Relaxed structures from a DFT study of CHCCHCHCHC adsorbed on Al/Ru-terminated RuAl(110)

They can include metastable forms and reference structures, such as a clean host or a free molecule. Learned potentials proposed many of the starting structures, and made any amorphous part.

A slab (Al32C6H4Ru32), relaxed in rev-vdW-DF2 with the first 32 atoms held:
74
Lattice="10.3674 0 0 -3.4558 9.7744 0 0 0 25" pbc="T T F"
Ru 0.864 1.222 6
Al 3.456 1.222 6
Ru 6.048 1.222 6
Al 8.639 1.222 6
Al 0 3.665 6
Ru 2.592 3.665 6
Al 5.184 3.665 6
Ru 7.776 3.665 6
Ru -0.864 6.109 6
Al 1.728 6.109 6
Ru 4.32 6.109 6
Al 6.912 6.109 6
Al -1.728 8.553 6
Ru 0.864 8.553 6
Al 3.456 8.553 6
Ru 6.048 8.553 6
Al 0 0 8.116
Ru 2.592 0 8.116
Al 5.184 0 8.116
Ru 7.776 0 8.116
Ru -0.864 2.444 8.116
Al 1.728 2.444 8.116
Ru 4.32 2.444 8.116
Al 6.912 2.444 8.116
Al -1.728 4.887 8.116
Ru 0.864 4.887 8.116
Al 3.456 4.887 8.116
Ru 6.048 4.887 8.116
Ru -2.592 7.331 8.116
Al 0 7.331 8.116
Ru 2.592 7.331 8.116
Al 5.184 7.331 8.116
Ru 0.868 1.226 10.244
Al 3.46 1.218 10.25
Ru 6.038 1.225 10.216
Al 8.629 1.202 10.183
Al -0.01 3.672 10.222
Ru 2.59 3.66 10.243
Al 5.189 3.663 10.188
Ru 7.784 3.661 10.219
Ru -0.857 6.103 10.219
Al 1.743 6.125 10.184
Ru 4.329 6.106 10.194
Al 6.911 6.11 10.233
Al -1.723 8.549 10.189
Al 3.466 8.545 10.209
Ru 6.053 8.545 10.194
Ru 0.858 8.561 10.216
Al 10.344 0.011 12.34
Al 1.738 2.436 12.294
Al 6.925 2.406 12.345
Ru 6 4.821 12.303
Al 3.437 4.906 12.34
Al 8.551 4.95 12.318
Al 0.04 7.331 12.345
Ru 2.622 7.301 12.293
Al 5.232 7.297 12.344
Ru -2.545 7.398 12.303
Al 1.808 9.719 12.269
Ru 4.358 9.757 12.293
Ru 4.341 2.463 12.435
Ru 9.491 2.458 12.377
Ru 0.846 4.894 12.377
Ru -0.874 9.749 12.437
C 0.247 3.49 13.588
C 4.035 0.813 13.736
C 2.885 1.63 13.907
H 4.571 0.435 14.619
C 0.379 3.415 14.984
C 2.436 1.956 15.232
H -0.372 3.955 15.573
C 1.37 2.719 15.693
H 3.057 1.52 16.024
H 1.29 2.787 16.781

A slab (Al32C6H4Ru32), relaxed in rev-vdW-DF2 with the first 32 atoms held:
74
Lattice="10.3674 0 0 -3.4558 9.7744 0 0 0 25" pbc="T T F"
Ru 0.864 1.222 6
Al 3.456 1.222 6
Ru 6.048 1.222 6
Al 8.639 1.222 6
Al 0 3.665 6
Ru 2.592 3.665 6
Al 5.184 3.665 6
Ru 7.776 3.665 6
Ru -0.864 6.109 6
Al 1.728 6.109 6
Ru 4.32 6.109 6
Al 6.912 6.109 6
Al -1.728 8.553 6
Ru 0.864 8.553 6
Al 3.456 8.553 6
Ru 6.048 8.553 6
Al 0 0 8.116
Ru 2.592 0 8.116
Al 5.184 0 8.116
Ru 7.776 0 8.116
Ru -0.864 2.444 8.116
Al 1.728 2.444 8.116
Ru 4.32 2.444 8.116
Al 6.912 2.444 8.116
Al -1.728 4.887 8.116
Ru 0.864 4.887 8.116
Al 3.456 4.887 8.116
Ru 6.048 4.887 8.116
Ru -2.592 7.331 8.116
Al 0 7.331 8.116
Ru 2.592 7.331 8.116
Al 5.184 7.331 8.116
Ru 0.866 1.215 10.203
Al 3.445 1.211 10.194
Ru 6.043 1.228 10.227
Al 8.648 1.229 10.21
Al 0.003 3.651 10.197
Ru 2.594 3.671 10.222
Al 5.175 3.661 10.21
Ru 7.76 3.679 10.232
Ru -0.858 6.101 10.224
Al 1.729 6.124 10.217
Ru 4.335 6.095 10.23
Al 6.928 6.134 10.208
Al -1.731 8.54 10.2
Ru 0.861 8.558 10.209
Al 3.443 8.552 10.199
Ru 6.047 8.558 10.218
Ru -0.787 2.428 12.303
Al 7.033 2.397 12.336
Al -1.673 4.844 12.309
Ru 0.876 4.843 12.292
Al 3.393 4.96 12.328
Ru 2.557 7.381 12.309
Al 5.109 7.38 12.294
Ru -0.874 9.746 12.29
Ru 4.297 9.77 12.285
Al 5.142 0.03 12.354
Al 1.788 2.406 12.352
Ru 4.384 2.51 12.404
Ru 6.013 4.897 12.434
Al -0.001 7.3 12.361
Ru 7.764 7.29 12.427
Al 6.901 9.755 12.353
C 5.668 3.367 13.687
C 6.314 6.586 13.821
C 7.382 5.676 13.861
H 5.821 6.919 14.742
C 6.25 3.083 14.915
C 7.933 4.945 14.99
H 5.896 2.207 15.471
C 7.357 3.797 15.48
H -1.545 5.347 15.483
H 7.807 3.359 16.375

A slab (Al32C6H4Ru32), relaxed in rev-vdW-DF2 with the first 32 atoms held:
74
Lattice="10.3674 0 0 -3.4558 9.7744 0 0 0 25" pbc="T T F"
Ru 0.864 1.222 6
Al 3.456 1.222 6
Ru 6.048 1.222 6
Al 8.639 1.222 6
Al 0 3.665 6
Ru 2.592 3.665 6
Al 5.184 3.665 6
Ru 7.776 3.665 6
Ru -0.864 6.109 6
Al 1.728 6.109 6
Ru 4.32 6.109 6
Al 6.912 6.109 6
Al -1.728 8.553 6
Ru 0.864 8.553 6
Al 3.456 8.553 6
Ru 6.048 8.553 6
Al 0 0 8.116
Ru 2.592 0 8.116
Al 5.184 0 8.116
Ru 7.776 0 8.116
Ru -0.864 2.444 8.116
Al 1.728 2.444 8.116
Ru 4.32 2.444 8.116
Al 6.912 2.444 8.116
Al -1.728 4.887 8.116
Ru 0.864 4.887 8.116
Al 3.456 4.887 8.116
Ru 6.048 4.887 8.116
Ru -2.592 7.331 8.116
Al 0 7.331 8.116
Ru 2.592 7.331 8.116
Al 5.184 7.331 8.116
Ru 0.886 1.216 10.229
Al 3.465 1.229 10.25
Ru 6.07 1.235 10.192
Al 8.664 1.236 10.225
Al -0.02 3.65 10.152
Ru 2.58 3.672 10.241
Al 5.173 3.655 10.188
Ru 7.768 3.673 10.203
Ru -0.869 6.097 10.216
Al 1.72 6.116 10.24
Ru 4.289 6.115 10.232
Al 6.892 6.105 10.233
Al -1.737 8.557 10.197
Ru 0.865 8.552 10.235
Al 3.475 8.554 10.192
Ru 6.049 8.553 10.207
Al 5.307 0.011 12.189
Al 6.987 2.385 12.344
Al 1.7 2.494 12.3
Ru -0.838 2.573 12.301
Ru 5.988 4.776 12.298
Al 3.434 4.855 12.328
Al -0.085 7.359 12.273
Ru 7.737 7.4 12.3
Ru 4.399 9.732 12.286
Al -0.005 0.095 12.361
Ru 0.768 4.908 12.418
Al 8.524 4.961 12.351
Al 5.203 7.241 12.363
Ru -0.88 9.773 12.432
Ru 4.364 2.401 12.469
Ru 2.618 7.375 12.476
C 1.38 6.184 13.662
C 3.969 0.771 13.805
C 2.903 1.681 13.841
C 0.585 9.222 14.339
C 1.903 8.491 14.358
C 2.04 7.063 14.553
H 2.383 1.982 14.759
H 2.671 9.074 14.89
H -0.12 8.959 15.136
H 2.743 6.678 15.301
